Calculated properties

Q: What does HSE06 hybrid DFT give for CsAlSe2 (space group #15)?
A: The shortest interatomic contact is 2.391 Å.

Task: estimate the DFT-LDA result for a neutral Zn-on-Mg antisite defect (Zn_Mg) (4-fold site) in Mg3ZnSn2O8 (space group #44) (28-atom cell, chemical potentials of the pure elements) (remark: doubtful: it includes the strain energy of another functional's geometry).
Answer: energy of formation 2.40 eV

Q: What does DFT (PBEsol) give for a neutral native Pt interstitial (Pt_i) in LaPtAlO6 (space group #149) (simulation box of 27 atoms)?
A: The average DOS within approximately ±0.4 eV of the Fermi level is 0.470 states/eV per atom.

Q: What does r2SCAN meta-GGA give for a neutral missing Hf atom (v_Hf) in HfTi5C3N3 (space group #99) (simulation box of 48 atoms)?
A: The average outward breathing displacement of the defect's nearest neighbours is 0.019 Å and the largest host-atom relaxation distance is 0.129 Å.

Q: What does r2SCAN+rVV10 give for P incorporated on the Se sublattice (P_Se) (site 4 of 4) in Ta3MnSe8 (space group #44) (1 of 16 replaced) (remark: not the ground state)?
A: The energy of substitution is 0.62 eV.

Q: What does r2SCAN meta-GGA give for AgBiF4 (space group #123)?
A: The a is 3.960 Å, the lattice parameter c is 5.806 Å, the ρ is 7.166 g/cm^3, the average distance from each atom to its closest neighbor is 2.405 Å and the average distance d_avg from Bi to the 8 nearest atoms is 2.379 Å.

Q: What does r2SCAN meta-GGA give for Al incorporated on the Hg sublattice (Al_Hg) in Hg4ZnSeTe4 (space group #82) (1 of 12 replaced)?
A: The energy of substitution is -0.34 eV.

Q: What does HSE06 hybrid DFT give for Sr4Si3GeF4 (space group #6)?
A: The average distance d_avg from Ge to the 3 nearest atoms is 2.513 Å and the average distance d_avg from Si to the 3 nearest atoms is 2.478 Å.

Task: estimate the HISS result for the (110) surface plane of Ta5Mn4Fe (space group #123) (6.4 Å thick film).
Answer: largest on-site spin moment 3.569 μ_B

Task: estimate the DFT (PBEsol) result for a neutral Ti-on-Al antisite defect (Ti_Al) in TiMn2Al (space group #123) (32-atom cell, chemical potentials of the pure elements).
Answer: energy of formation 0.38 eV

Q: What does PET-MAD-S 1.6 (machine-learned potential) give for a neutral missing Ba atom (v_Ba) in BaMg2Bi2 (space group #139) (45-atom cell, chemical potentials of the pure elements)?
A: The energy of formation is 3.34 eV.

Task: estimate the HISS+SOC result for the (010) surface plane of Y5TiN6 (space group #12) (5.0 Å thick film) (remark: doubtful).
Answer: WF 2.24 eV

Q: What does DFT-LDA give for the (100) surface plane of In5P3Sb2 (space group #5) (14.5 Å thick film) (remark: doubtful: it includes the strain energy of another functional's geometry)?
A: The specific surface energy is 0.85 J/m2.

Q: What does DFT (PBEsol) give for Ba2Cu2Cd2S5 (space group C2/m)?
A: The bulk modulus B is 48 GPa.

Q: What does SCAN+rVV10 give for the (110) surface plane of MgHfIr2 (space group #123) (4.5 Å thick film)?
A: The WF is 4.47 eV.

Task: estimate the HSE06 hybrid DFT result for In incorporated on the Ge sublattice (In_Ge) (site 5 of 5) in SnGe5 (space group #4) (1 of 20 replaced).
Answer: calculated largest energy gap near the Fermi level 0.226 eV and calculated energy gap between occupied and unoccupied states 0.000 eV